compound, case, functional, remark, ⁷¹Ga quadrupole coupling constant (C_Q) [MHz]
amorphous In-Ga oxide (In:Ga = 1:5), "Ga atom (bonded to 4 O; 3.68 Å from the defect) at interstitial H (charge -1; as a hydroxyl; nearest metals Ga at 2.2 Å, Ga at 2.4 Å, In at 2.7 Å, In at 3.0 Å and Ga at 3.2 Å)", LAK on r2SCAN geometries, "such values missed their lab check; a learned potential made the glass; metals trap two of the electrons, and in HSE06 such forms are almost never as stable as charge +1; includes a lasting rearrangement of the glass", 16.0